Calculated properties

H-containing N_Si complex near the SiO$_{2}$/Si(001) interface (model no. 3), 0.8 Å from interface 1 on the amorphous SiO$_{2}$ side | HISS (remark: one site in one model; shallow levels aren't counted) | charge state stable for all Fermi levels in the Si band gap: 0.00 e
interstitial O near the interfaces of the HfO$_{2}$/SiO$_{2}$/Si(110) structure, 2.3 Å into the amorphous HfO2 from interface 3, the second interface of SiO2 with HfO2, bonded to 3 Hf + 1 O at charge 0, bonded to 2 Hf at charge -2 | r²SCAN (remark: one site in one model; shallow levels aren't counted) | charge state stable for all Fermi levels in the Si band gap: -2 e